DFT results

| crystal | symmetry | case | method | calculated lowest direct bandgap [eV] |
|---|---|---|---|---|
| GeSi3C4 | P3m1 | on the lattice of PbSi3C4 | GW (G0W0@PBE) | 4.033 |
| Al$_{2}$In$_{5}$N$_{7}$ | C2, No. 5 | - | PBE0@PBE | 2.139 |
| AlGa$_{6}$InSb$_{8}$ | F$\bar{4}$3m, No. 216 | at 2 GPa | r2SCAN | 0.554 |
| HfZrO4 | Pmmn | +1.6% uniaxial strain along [001] | PBE0@PBE | 7.000 |